Computed values

bare TiN(100), reaction LaCp3 → C15H14La* + H* (by C-H scission, on the surface's metal atoms; LaCp3 = tris(cyclopentadienyl)lanthanum) at a full inhibitor layer of aniline (bound by aniline → C6H6N* + ½ H2; 4.5 per nm²), 1.78 nm² cell; optB88-vdW//r²SCAN+rVV10 (remark: not checked against measurements; its electronic state is in doubt; other bonds change too); reaction barrier from the adsorbed state: 3.09 eV
bare (110) face of tungsten, reaction Mo(C6H6)2 → C12H11Mo* + H* (by C-H scission) at a full inhibitor layer of butanethiol (bound by BuSH → C4H9S* + ½ H2; 6.1 per nm²), 1.48 nm² periodic slab model; optB88-vdW//r²SCAN+rVV10 (remark: not checked against measurements; from a constrained structure, not a true saddle; the inhibitors move aside, over an unknown barrier); reaction barrier from the adsorbed state: 7.02 eV
amorphous HfO2 with 6.7 F per nm², reaction C4H9S* → C4H8 + S* + H* at a full inhibitor layer of butanethiol (bound by BuSH + F* → C4H9S* + HF; 4.2 per nm²), 1.19 nm² cell; optB88-vdW//r²SCAN+rVV10 (remark: r2SCAN+rVV10 missed its lab check on layers' densities and losses; one patch of a glass that a learned potential made; the slab has a lower form); activation energy barrier: 2.21 eV; reaction energy before product desorption: 1.19 eV; energy change of reaction, with the gaseous product released from the surface: 1.88 eV; energy required to desorb the gaseous product: 0.69 eV
amorphous Si3N4 with 4.3 NH2 and 4.3 NH per nm², carrying the product of N-H* + Ru(dmpd)2 → N-Ru(dmpd)* + Hdmpd, reaction Ru(dmpd)* + H2 → RuH(dmpd)* + H* (with that H on an atom that held the fragment), 1.16 nm² periodic slab model; HSE06-D3(BJ)//r²SCAN+rVV10 (remark: not checked against measurements; its edge-sharing tetrahedra may be unusually reactive; one patch of a glass that a learned potential made; the precursor's own reaction is doubtful; the slab has a lower form); reaction barrier from the adsorbed state: 0.48 eV; transition-state energy relative to the separated reactants: 0.27 eV; ΔE_r for forming the adsorbed products from the non-interacting reactants: -0.47 eV
Co native oxide surface model: wurtzite CoO(0001), 5.7 OH/nm², all bridging, reaction MoO2Br2 → MoO2Br* + Br* (with one of the surface's O pulled off it and onto the Mo in the product's settled form), 1.40 nm² periodic slab model; optB88-vdW//r²SCAN+rVV10 (remark: r2SCAN+rVV10 missed its lab check on barriers; a lower path may exist; an unconfirmed saddle; includes a rearrangement of the surface; this method nearly closes the oxide's gap); reaction barrier from the adsorbed state: 1.02 eV
hydroxylated monoclinic ZrO2(-111), with 4.5 bridging OH per nm², carrying the product of O-H* + Ru(EtCp)(dmpd) → O-Ru(EtCp)* + Hdmpd, reaction Ru(EtCp)* + H2 → RuH* + EtCpH, 1.33 nm² periodic slab model; rev-vdW-DF2//r²SCAN+rVV10 (remark: not checked against measurements; a barrierless path may exist; from a constrained structure, not a true saddle; includes a rearrangement of the surface); reaction barrier from the adsorbed state: 0.20 eV
pristine C54-TiSi2(001), reaction Ru(PhEt)(Et-chd) → Ru(PhEt)* + Et-chd* (with further changes of bonds; Ru(PhEt)(Et-chd) = (1-ethyl-1,4-cyclohexadiene)(ethylbenzene)ruthenium), 1.57 nm² periodic slab model; RPBE//r²SCAN+rVV10 (remark: r2SCAN+rVV10 missed its lab check on barriers; a higher saddle may lie on the way; crowded by its periodic images; other bonds change too; the adsorbed molecule has a nearly broken bond; the saddle may be that of another motion; the slab has a lower form); reaction barrier from the adsorbed state: 1.51 eV
NiSi(010) without adsorbates, in the Pnma convention that takes b as the shortest axis, reaction Hf(NMe2)4 → C8H23HfN4* + H* (by C-H scission; Hf(NMe2)4 = tetrakis(dimethylamido)hafnium) at a full inhibitor layer of butanethiol (bound by BuSH → C4H9S* + H*; 4.4 per nm²), 1.13 nm² periodic slab model; optB88-vdW//r²SCAN+rVV10 (remark: not checked against measurements; crowded by its periodic images; the slab has a lower form); reaction barrier from the adsorbed state: 2.64 eV
bare Cu(110), reaction Ru(tmm)(CO)3 → C7H5O3Ru* + H* (by C-H scission; Ru(tmm)(CO)3 = tricarbonyl(trimethylenemethane)ruthenium), 1.08 nm² cell; RPBE//r²SCAN+rVV10 (remark: r2SCAN+rVV10 missed its lab check on barriers; a higher saddle may lie on the way; the adsorbed molecule has a nearly broken bond); reaction barrier from the adsorbed state: 1.19 eV
dehydrated amorphous SiO2 with 1.4 free OH groups per nm² and strained, exposed Si atoms, reaction O-H* + Hf(MeCp)2Me(OMe) → O-Hf(MeCp)2Me* + MeOH (Hf(MeCp)2Me(OMe) = methoxo(methyl)bis(methylcyclopentadienyl)hafnium), 1.45 nm² periodic slab model; optB88-vdW//r²SCAN+rVV10 (remark: r2SCAN+rVV10 missed its lab check on barriers; one patch of a glass that a learned potential made; the slab has a lower form); reaction barrier from the adsorbed state: 1.37 eV; transition-state energy relative to the separated reactants: -0.90 eV
silicon (100) surface, 2×1 dimer reconstruction, with one chlorine atom on each dimer atom, reaction Cl* + HfCp(NMe2)3 → NMe2* + Hf(C5H5)Cl(NMe2)2 (HfCp(NMe2)3 = (cyclopentadienyl)tris(dimethylamido)hafnium), 1.18 nm² periodic slab model; optB88-vdW//r²SCAN+rVV10 (remark: r2SCAN+rVV10 missed its lab check on barriers; a lower path may exist; an electron probably moves on adsorption); reaction barrier from the adsorbed state: 1.21 eV
bare (111) face of platinum, reaction C2H3O2* → CH3* + CO2 at a full inhibitor layer of acetic acid (bound by AcOH → C2H3O2* + ½ H2; 7.2 per nm²), 1.67 nm² periodic slab model; r²SCAN+rVV10 (remark: this method missed its lab check on layers' densities and losses; a higher saddle may lie on the way); activation energy barrier: 2.53 eV
model Ru native oxide: disordered RuO2 overlayer on Ru(0001), 3.8 OH per nm², reaction RuCp2 → C10H9Ru* + H* (by C-H scission; RuCp2 = bis(cyclopentadienyl)ruthenium), 1.57 nm² periodic slab model; optB88-vdW//r²SCAN+rVV10 (remark: r2SCAN+rVV10 missed its lab check on barriers; a higher saddle may lie on the way; a lower path may exist; its electronic state is in doubt; one patch of a glass that a learned potential made); reaction barrier from the adsorbed state: 1.97 eV; transition-state energy relative to the separated reactants: 0.85 eV
bare (110) face of molybdenum, reaction CoCp(CO)2 → Co(C5H5)(CO)* + CO* (CoCp(CO)2 = dicarbonyl(cyclopentadienyl)cobalt), 1.12 nm² periodic slab model; RPBE//r²SCAN+rVV10 (remark: r2SCAN+rVV10 missed its lab check on barriers; a structure isn't fully relaxed; the adsorbed molecule has a nearly broken bond); reaction barrier from the adsorbed state: -0.07 eV
bare (0001) face of ruthenium, reaction RuO4 → RuO4* (between the inhibitors) at a full inhibitor layer of 1-octanethiol (bound by OctSH → C8H17S* + ½ H2; 5.7 per nm²), 1.57 nm² periodic slab model; r²SCAN+rVV10 (remark: not checked against measurements; the adsorbed precursor is ionized, so this holds only at about one per cell; the inhibitors move aside, over an unknown barrier; the top may be a constrained point on the way into the layer); reaction barrier from the adsorbed state: 0.60 eV
hydroxylated rutile SnO2(110) (4.7 terminal and 4.7 bridging OH per nm²), reaction Ru(tmm)(CO)3 → Ru(tmm)(CO)2* + CO (Ru(tmm)(CO)3 = tricarbonyl(trimethylenemethane)ruthenium), 1.29 nm² periodic slab model; HSE06-D3(BJ)//r²SCAN+rVV10 (remark: r2SCAN+rVV10 missed its lab check on barriers; sensitive to the slab's thickness); reaction barrier from the adsorbed state: 1.67 eV; transition-state energy relative to the separated reactants: 1.06 eV